Computed values

a single Mn adatom on free-standing monolayer h-BN with one B monovacancy under 4% biaxial tensile strain (where it lands) was studied in r2SCAN+rVV10 (remark: this method missed its lab check), where its normal distance to the central plane of the 2D layer equals 0.66 Å.
Within r2SCAN+rVV10, single Sn atom on free-standing monolayer 1H-WS₂ with a V_WS6 vacancy complex (one W and its six S neighbours missing) (where it lands) (remark: this method missed its lab check) is found to have a normal distance to the central plane of the 2D layer of 0.00 Å.
V adatom on free-standing 1H-MoSe₂ monolayer with a Mo monovacancy (at its deepest site) was studied in r2SCAN+rVV10, where its normal distance to the central plane of the 2D layer equals 0.00 Å, its V Bader charge equals 1.33 e, its atomic moment of vanadium by Hirshfeld analysis equals 0.40 Bohr magnetons, its total spin moment of the cell equals 1 Bohr magnetons, its minimum V–Se separation equals 2.46 Å and its minimum V–Mo separation equals 3.26 Å.
one Y atom on free-standing monolayer 1T-PtS2 with two S vacancies, one in each face and as close as they can be (where it lands) was studied in r2SCAN+rVV10 (remark: this method missed its lab check), where its normal distance to the central plane of the 2D layer equals 1.54 Å.
Within r2SCAN+rVV10, one Br atom on free-standing pristine monolayer 1H-MoS2 (at the transition state for passing through) (remark: bonds of the sheet break open; new bonds form within the sheet; the top may be in a higher spin state) is found to have a d_⊥ from the sheet midplane of 0.02 Å, a Bader charge q on the Br atom of -0.27 e, a PAW-sphere magnetic moment of Br of 0.18 Bohr magnetons, a minimum guest-to-sheet bromine–molybdenum distance r_min of 2.40 Å, a maximum displacement magnitude u_max among sheet atoms of 1.48 Å and a distortion energy of the sheet of 8.49 eV.
Within r2SCAN+rVV10, one Ta atom on free-standing monolayer 1H-MoS2 with two S vacancies, one in each face and as close as they can be, at 2% biaxial tension (at the transition state for passing through) is found to have a normal distance to the central plane of the 2D layer of 0.55 Å, a Ta Bader charge of 0.86 e, an atomic moment of tantalum by Hirshfeld analysis of 0.29 Bohr magnetons, a total spin moment of the cell of 1 Bohr magnetons, a minimum Ta–Mo separation of 2.47 Å and a minimum Ta–S separation of 2.57 Å.
Within r2SCAN+rVV10, one Se atom on free-standing graphene with a divacancy rebuilt as three pentagons and three heptagons (where it lands) is found to have a d_⊥ from the sheet midplane of 2.16 Å, a Bader charge q on the Se atom of -0.11 e, a PAW-sphere magnetic moment of Se of 0.00 Bohr magnetons, a minimum guest-to-sheet selenium–carbon distance r_min of 2.00 Å, a maximum displacement magnitude u_max among sheet atoms of 0.28 Å and a M_tot (spin) of 0.00 Bohr magnetons.
Zn adatom on free-standing 1H-MoTe₂ monolayer with a Mo monovacancy (at its deepest site) was studied in r2SCAN+rVV10, where its normal distance to the central plane of the 2D layer equals 0.00 Å, its Zn Bader charge equals 0.57 e, its atomic moment of zinc by Hirshfeld analysis equals 0.06 Bohr magnetons, its total spin moment of the cell equals 4 Bohr magnetons and its minimum Zn–Te separation equals 2.74 Å.